DFT results

1. Li3SbS3 (R3c): r2SCAN+rVV10 net magnetic moment 0.00 μB/atom
2. YScSe₂I₂ (P2₁/m): vdW-DF-cx net magnetic moment 0.00 μB/atom
3. LiCaAl₂Si₂ (P6₃/mmc): DFT-PBEsol net magnetic moment 0.00 μB/atom
4. Mg₃TeF₄ (P-4m2): r2SCAN+rVV10 net magnetic moment 0.00 μB/atom
5. KThAu₂Ge₂ (P-3m1): DFT-PBEsol net magnetic moment 0.00 μB/atom
6. BaNi₂Te₂ (I4/mmm): DFT-r2SCAN net magnetic moment 0.00 μB/atom
7. NaSrBi (P6₃/mmc): DFT-r2SCAN net magnetic moment 0.00 μB/atom
8. RbPd₂Sb₂ (C2/m): DFT-r2SCAN net magnetic moment 0.00 μB/atom
9. TlTaO3 (Pm-3m): DFT-r2SCAN net magnetic moment 0.00 μB/atom
10. Zr₃Cd (Pm-3m): DFT-r2SCAN net magnetic moment 0.00 μB/atom
11. PdPtP₄ (P2₁/c): r2SCAN+rVV10 net magnetic moment 0.00 μB/atom
12. rhombohedral SbI3 (R-3): r2SCAN+rVV10 net magnetic moment 0.00 μB/atom
13. Li₃Pd₃InGe₅ (Pbam): DFT-r2SCAN net magnetic moment 0.00 μB/atom
14. Ra2BiF7 (Cm): DFT-r2SCAN net magnetic moment 0.00 μB/atom
15. LiScS₂ (P-3m1): DFT-r2SCAN net magnetic moment 0.00 μB/atom
16. NbRh₂B₂ (Imm2): DFT-r2SCAN net magnetic moment 0.00 μB/atom